{"formula": "GaN/Al0.875Ga0.125N on GaN(0001)", "xc": "HSE06+SOC", "remark": "this method failed a lab check: barrier for holes", "hole barrier from the first layer into the second [eV]": 0.466}
{"formula": "junction between Ba₀.₅Pb₀.₅Zr₀.₂₅Ti₀.₇₅O₃ and NaTaO₃ (substrate: KTaO₃(001))", "xc": "a dielectric-dependent hybrid+SOC", "hole barrier from the first layer into the second [eV]": 0.764, "calculated first layer's gap [eV]": 2.726, "calculated second layer's gap [eV]": 4.064}
{"formula": "junction between AlGaN (Al content 31.25%) and AlGaN (Al content 93.75%) (substrate: GaN(0001))", "xc": "HSE06+SOC", "remark": "this method failed a lab check: barrier for holes", "hole barrier from the first layer into the second [eV]": 0.248}
{"formula": "junction between PbTiO₃ and Sr₀.₅Pb₀.₅TiO₃ (substrate: SrTiO₃(001))", "xc": "a dielectric-dependent hybrid+SOC", "hole barrier from the first layer into the second [eV]": 0.052, "calculated first layer's gap [eV]": 2.410, "calculated second layer's gap [eV]": 2.535}